Simulation summary

- sodium cobalt titanium oxide (NaCoTiO4) [Pnma]: PBE+U formation energy from the elements -2.40 eV per atom
- yttrium nickel boride (YNiB4) [I4/mmm]: DFT-PBE formation energy from the elements -0.58 eV per atom
- barium titanium manganese oxide (Ba6Ti5MnO18) [P3m1]: PBE+U formation energy from the elements -3.36 eV per atom
- 2H-WSSe: DFT-r2SCAN (remark: doubtful: it includes the strain energy of another functional's geometry) formation energy from the elements -0.74 eV per atom
- Sr2NbPbO6 [P4/mmm]: TPSS (remark: doubtful: it includes the strain energy of another functional's geometry) formation energy from the elements -2.34 eV per atom
- Al1 Ga5 N4 P2 [Cm]: LAK (remark: doubtful: it includes the strain energy of another functional's geometry) formation energy from the elements -0.54 eV per atom
- Ba2ZnB6O12 [R-3]: vdW-DF2 (remark: doubtful: it includes the strain energy of another functional's geometry) formation energy from the elements -2.89 eV per atom
- Bi1 Fe2 O6 P1 [R3m], spins ferromagnetic: DFT (LDA) (remark: doubtful: it includes the strain energy of another functional's geometry) formation energy from the elements -1.49 eV per atom